Relaxed structures from a DFT study of perovskite BaZrO3 with 1 In for Zr and 1 F for O in 8 formula units; lowest arrangement found, stress-free

They can include metastable forms, forms that only their symmetry keeps from distorting, and reference structures, such as a clean host or a free molecule. Many lattices were held, and may come from another functional. Learned potentials proposed many of the starting structures, and made any amorphous part.

A crystal, started in the perovskite structure (Ba8InZr7O23F), relaxed in PBEsol with the lattice free:
{"group": "Pm", "cell": {"a": 8.332, "b": 8.384, "c": 8.386, "beta": 90.02}, "sites": [["Ba", "2c", 0.4998, 0.2485, 0.9955], ["Ba", "2c", 0.5024, 0.2467, 0.5018], ["Ba", "2c", 0.9974, 0.2465, 0.9959], ["Ba", "2c", 0.998, 0.2494, 0.5021], ["F", "1b", 0.2142, 0.5, 0.0026], ["In", "1b", 0.2515, 0.5, 0.7381], ["O", "1a", 0.2271, 0, 0.4968], ["O", "1a", 0.2724, 0, 0.9989], ["O", "1a", 0.4996, 0, 0.2724], ["O", "1a", 0.5004, 0, 0.7248], ["O", "1a", 0.7289, 0, 0.9983], ["O", "1a", 0.7724, 0, 0.4983], ["O", "1a", 0.9984, 0, 0.7708], ["O", "1a", 0.9993, 0, 0.2249], ["O", "1b", 0.0013, 0.5, 0.273], ["O", "1b", 0.2865, 0.5, 0.4906], ["O", "1b", 0.4981, 0.5, 0.2103], ["O", "1b", 0.5036, 0.5, 0.7833], ["O", "1b", 0.7212, 0.5, 0.4968], ["O", "1b", 0.7799, 0.5, 0.9989], ["O", "1b", 0.9958, 0.5, 0.7211], ["O", "2c", 0.2486, 0.2463, 0.7536], ["O", "2c", 0.2494, 0.2517, 0.24], ["O", "2c", 0.7491, 0.25, 0.2491], ["O", "2c", 0.7494, 0.2491, 0.7469], ["Zr", "1a", 0.2494, 0, 0.749], ["Zr", "1a", 0.2495, 0, 0.2472], ["Zr", "1a", 0.7494, 0, 0.2488], ["Zr", "1a", 0.7495, 0, 0.7483], ["Zr", "1b", 0.2521, 0.5, 0.2607], ["Zr", "1b", 0.7492, 0.5, 0.2472], ["Zr", "1b", 0.7494, 0.5, 0.7492]]}

A crystal, started in the perovskite structure (Ba8InZr7O23F), relaxed in r2SCAN+rVV10 with the lattice free:
{"group": "Pm", "cell": {"a": 8.372, "b": 8.394, "c": 8.422, "beta": 90.01}, "sites": [["Ba", "2c", 0.4999, 0.2489, 0.9954], ["Ba", "2c", 0.5016, 0.2474, 0.5021], ["Ba", "2c", 0.9981, 0.248, 0.9957], ["Ba", "2c", 0.9984, 0.2493, 0.5022], ["F", "1b", 0.2275, 0.5, 0.0016], ["In", "1b", 0.2509, 0.5, 0.7387], ["O", "1a", 0.236, 0, 0.4969], ["O", "1a", 0.2635, 0, 0.9988], ["O", "1a", 0.4996, 0, 0.2634], ["O", "1a", 0.5005, 0, 0.7334], ["O", "1a", 0.7371, 0, 0.9983], ["O", "1a", 0.7637, 0, 0.4984], ["O", "1a", 0.9986, 0, 0.7613], ["O", "1a", 0.9995, 0, 0.2344], ["O", "1b", 0.0014, 0.5, 0.2609], ["O", "1b", 0.2732, 0.5, 0.4913], ["O", "1b", 0.4979, 0.5, 0.2204], ["O", "1b", 0.503, 0.5, 0.7729], ["O", "1b", 0.7311, 0.5, 0.4968], ["O", "1b", 0.7692, 0.5, 0.9988], ["O", "1b", 0.9963, 0.5, 0.7331], ["O", "2c", 0.249, 0.2467, 0.7535], ["O", "2c", 0.2495, 0.2517, 0.24], ["O", "2c", 0.7493, 0.25, 0.2491], ["O", "2c", 0.7494, 0.2491, 0.747], ["Zr", "1a", 0.2495, 0, 0.7491], ["Zr", "1a", 0.2495, 0, 0.2471], ["Zr", "1a", 0.7496, 0, 0.2488], ["Zr", "1a", 0.7496, 0, 0.7484], ["Zr", "1b", 0.2513, 0.5, 0.2607], ["Zr", "1b", 0.7493, 0.5, 0.2471], ["Zr", "1b", 0.7494, 0.5, 0.7492]]}

A crystal, started in the perovskite structure (Ba8InZr7O23F), relaxed in LDA with the lattice free:
{"group": "Pm", "cell": {"a": 8.261, "b": 8.325, "c": 8.312, "beta": 90.02}, "sites": [["Ba", "2c", 0.0018, 0.2498, 0.4979], ["Ba", "2c", 0.0021, 0.247, 0.0042], ["Ba", "2c", 0.4977, 0.2469, 0.4981], ["Ba", "2c", 0.5004, 0.2486, 0.0046], ["F", "1b", 0.7876, 0.5, 0.9976], ["In", "1b", 0.7484, 0.5, 0.2615], ["O", "1a", 0.0006, 0, 0.7786], ["O", "1a", 0.0015, 0, 0.2257], ["O", "1a", 0.224, 0, 0.5016], ["O", "1a", 0.2744, 0, 0.0016], ["O", "1a", 0.4997, 0, 0.2784], ["O", "1a", 0.5005, 0, 0.7238], ["O", "1a", 0.724, 0, 0.0012], ["O", "1a", 0.7762, 0, 0.5031], ["O", "1b", 0.0037, 0.5, 0.28], ["O", "1b", 0.2183, 0.5, 0.0012], ["O", "1b", 0.2805, 0.5, 0.5031], ["O", "1b", 0.4968, 0.5, 0.2149], ["O", "1b", 0.502, 0.5, 0.792], ["O", "1b", 0.7118, 0.5, 0.509], ["O", "1b", 0.9988, 0.5, 0.7256], ["O", "2c", 0.2507, 0.2492, 0.2533], ["O", "2c", 0.251, 0.25, 0.7506], ["O", "2c", 0.7507, 0.2517, 0.7607], ["O", "2c", 0.7515, 0.2466, 0.246], ["Zr", "1a", 0.2505, 0, 0.2516], ["Zr", "1a", 0.2506, 0, 0.7512], ["Zr", "1a", 0.7505, 0, 0.7529], ["Zr", "1a", 0.7507, 0, 0.251], ["Zr", "1b", 0.2507, 0.5, 0.2508], ["Zr", "1b", 0.2509, 0.5, 0.7529], ["Zr", "1b", 0.7478, 0.5, 0.7399]]}
